Calculated properties

## ordered MgS0.5Te0.5 (P3m1, #156), at 2 GPa
GAM results
computed smallest valence-to-conduction band gap at the same k-point: 1.664 eV